1. Na2SnCd2Te4 in C2/m: r²SCAN mean distance from the Na site to its 14 nearest neighbours 3.855 Å
2. NaH2N in Cm, #8: HSE06 mean distance from the Na site to its 14 nearest neighbours 2.630 Å